Crystal; System; Method; Remark; Result
a Ga vacancy near the interface of amorphous HfO2 on amorphous InGaZnO4; 1.0 Å into the amorphous InGaZnO4 from interface 1; DFT-r2SCAN; "one site in one model; shallow levels aren't counted; includes a wider rearrangement of the stack; a broken-symmetry spin state"; "stable charge with the Fermi level at the VBM of amorphous InGaZnO4 4 e; stable charge with the Fermi level at the CBM of amorphous InGaZnO4 -1 e"
C on O's site near the interface of amorphous SiO₂ on amorphous InGaZnO₄ (model 2); depth in a-SiO₂ = 1.7 Å, relative to interface 1; DFT-HSE06; "one site in one model; shallow levels aren't counted; includes a wider rearrangement of the stack; a more oxidized form may be more stable"; stable charge with the Fermi level at the VBM of amorphous InGaZnO4 4 e